Computed values

r2SCAN predicts that Ca3MgIn2 (P4/mmm) has a real dielectric function ε1(633 nm) of -6.3 and an ε″(633 nm) of 13. r2SCAN+rVV10 predicts that RaInSb (Pnma) has a real dielectric function ε1(633 nm) of 12 and an ε″(633 nm) of 16. r2SCAN predicts that Ca2LaAg6 (P6/mmm) has a real dielectric function ε1(633 nm) of -13 and an ε″(633 nm) of 11. r2SCAN gives Sc2CuN (Cmcm) a real dielectric function ε1(633 nm) of 3.9 and an ε″(633 nm) of 12.